{"compound": "CdMgMoWO₈", "space_group": "P2, monoclinic", "method": "LDA", "energy relative to the composition-weighted average of CdMgW₂O₈ and CdMgMo₂O₈ in their P2 forms [meV/atom]": 1.619}